Computed values

BN (F-43m), vacancy of B, charge -2, spin 1/2, about C3v symmetry, nucleus: B with 4 N at 1.56 Å, 3.83 Å from the atom with the most spin, mean of 3 alike
functional: DD-PBE0 on HSE06 geometries
isotropic hyperfine parameter a for ¹¹B: 1.80 MHz
b(¹¹B) (A∥ = a + 2b): 0.84 MHz
boron-11 quadrupole coupling constant (QCC): 0.06 MHz
local spin population from Voronoi analysis: 0.004 electrons